Calculated properties

crystal & method & remark & result \\
\hline
amorphous Ge35Se36Te29 & r2SCAN with HSE06's shift & a learned potential made the glass; this method failed a lab check: Tauc gap, between like materials & calculated optical band gap E$_g$ from the Tauc plot 0.915 eV \\
melt-quenched amorphous 49.6Ga$_2$O$_3$-18.5In$_2$O$_3$-31.9SiO$_2$ (mol%) & r2SCAN+rVV10 & a learned potential made the glass & density (d) 4.998 g/cm^3; Young's modulus (Y) 99.5 GPa; mean cationic coordination number ⟨CN⟩ 4.69; bond length averaged over all bonds 1.918 Å; energy of formation ΔE$_f$ -2.15 eV per atom \\
melt-quenched amorphous Si$_{30}$N$_{41}$H$_{29}$ (ρ = 2.183 g/cm³) & r2SCAN+rVV10 & a learned potential made the glass & Young's modulus (Y) 103 GPa; bond length averaged over all bonds 1.749 Å; energy of formation ΔE$_f$ -0.766 eV per atom; pressure (p) -1.4 GPa \\
melt-quenched amorphous Ge$_{26}$Te$_{59.9}$Se$_{14.1}$ & r2SCAN+D3 & a learned potential made the glass & calculated E$_g$ excluding tail states 1.01 eV \\